Computed values

Si(100)-(2×1), with one H on each dimer atom, etch step (*Si)2(*SiH)SiH + H(g) → (*Si)2SiH2 + *SiH (H• breaking the Si-Si dimer bond; doped with As; As in place of a subsurface Si, two bonds from the site), 1.18 nm² cell; r²SCAN+rVV10; zero-point vibrational energy correction to the reaction energy, separated reactants to product 0.17 eV